DFT results

Task: estimate the r2SCAN on HSE06 geometries result for Mn on Si's site in 4H-SiC (space group P63mc) (4H polytype, charge 0, spin 3/2, on the hexagonal site of Si, about C3v symmetry, nucleus: Si with 4 C at 1.87 to 1.89 Å, 3.12 Å from the atom with the most spin, mean of 3 alike) (remark: may be spin-contaminated; the isotropic part lacks core polarization).
Answer: isotropic ²⁹Si hyperfine coupling a -15.5 MHz and axial ²⁹Si hyperfine coupling b (A∥ = a + 2b) -1.07 MHz

Task: estimate the DD-PBE0 on HSE06 geometries result for Cu(Si) in α-quartz SiO2 (space group P3221) (charge 0, spin 3/2, about C2 symmetry, nucleus: Si with 4 O at 1.61 Å, 5.84 Å from the atom with the most spin, mean of 2 alike) (remark: the isotropic part lacks core polarization).
Answer: isotropic ²⁹Si hyperfine coupling a -0.41 MHz and axial ²⁹Si hyperfine coupling b (A∥ = a + 2b) -0.14 MHz

Task: estimate the r2SCAN on HSE06 geometries result for P on N's site in beta-Si3N4 (space group P63/m) (charge -1, spin 1/2, on the N site with 3 Si at a mean 1.74 Å, about C1 symmetry, nucleus: Si with 3 N at 1.75 to 1.76 Å, 1 P at 2.18 Å and 1 Si at 2.45 Å, with the most spin) (remark: this charge is never the stable one; the isotropic part lacks core polarization).
Answer: isotropic ²⁹Si hyperfine coupling a -282 MHz and axial ²⁹Si hyperfine coupling b (A∥ = a + 2b) -34.5 MHz

Q: What does PBEsol on HSE06 geometries give for Pt on Si's site next to interstitial O in diamond cubic Si (space group Fd-3m) (charge +1, spin 1/2, about Cs symmetry, nucleus: Si with 1 Pt at 2.33 Å and 3 Si at 2.35 to 2.37 Å, 2.33 Å from the atom with the most spin) (remark: probably depends on the cell's size; the isotropic part lacks core polarization)?
A: The isotropic ²⁹Si hyperfine coupling a is -14.3 MHz and the axial ²⁹Si hyperfine coupling b (A∥ = a + 2b) is -10.5 MHz.